CoCp2 adsorbed on bare Ir(111), coverage 0.98 per nm², intact; rev-vdW-DF2 (remark: partly dissociated, with a bond stretched by over 18%); shortest bond length between an Co atom of the adsorbate and an Ir atom of the surface: 2.45 Å